Computed values

crystal & space group & theory & formation energy [eV/atom] \\
\hline
Br$_2$ClK$_3$ & P$\bar{3}$m1, #164 & r2SCAN+rVV10 & -2.08 \\
PdSSc$_2$ & Cmcm, #63 & r²SCAN & -1.48 \\